Simulation summary

According to SOGGA, Co1 Mn2 Pd3 in Cmmm, orthorhombic has a magnetization M of 1.69 μ_B/atom.
At the LDA level, Al1 Mg1 Ni2 in P63/mmc, hexagonal shows a transverse wave speed cT in a polycrystalline solid of 3.354 km/s and a θD from elastic constants of 470.5 K.
At the AM05 level, Ir1 Mn3 Ni2 Si6 in C2/m, monoclinic shows a theoretical energy gap of 0.00 eV.
At the PET-OMat-S (machine-learned potential) level, Al1 Ga1 In5 P7 in R3m, rhombohedral (ε_biax = +2.4% in the (0001) plane, all other strains zero) shows an energy difference ΔE with respect to the unstrained lattice of 12.85 meV atom⁻¹ and a mean in-plane stress σ∥ (positive = tensile) of 3.290 GPa.
At the PBEsol level, FeCo7 in Fmmm shows a cell volume per atom of 10.5 Å³/atom.
At the r2SCAN level, ordered NaCdGe0.5Sn0.5 in P-6m2, hexagonal shows a mass density of 5.412 g/cc, an average nearest-neighbour interatomic distance of 2.957 Å, a lattice parameter a of 4.855 Å, a length of lattice vector c of 6.948 Å and an average of the 3 shortest interatomic distances from the Cd site of 2.803 Å.
At the GAM level, LuOH in R-3m (remark: without LO-TO splitting) shows a highest phonon wavenumber at q = 0 (without LO–TO splitting) of 1125 cm⁻¹.
At the r2SCAN level, Y2CoIr2Au in C2/m shows a magnetization M of 0.32 μ_B/atom.